Simulation summary

## platinum, (111) surface, film 9.2 angstroms in thickness
GGA-PBE results
mean distance to the nearest neighbour: 2.798 Å
distance between the film's outermost nuclei: 6.886 Å
shortest distance between two atoms: 2.791 Å

## pyrite-type magnesium ditelluride, arsenic at the tellurium position, 1 out of 16
SevenNet-l3i5 (machine-learned potential) results
substitution energy: 0.75 eV

## trigonal Ni3Pd3GeSi2 (P3), arsenic at the silicon position (next to 3 Ni and 6 Pd), 1 out of 6
GGA-PBE results
lattice constant a: 6.208 Å
lattice constant c: 3.573 Å
mean distance from the doped site to its 9 nearest neighbours: 2.543 Å
change in volume per atom: 1.038 %

## bridgmanite (MgSiO3) (Pnma), (001) surface, 7.1 Å film
rigid-ion Morse (force field) results
surface energy: 1.85 J/m²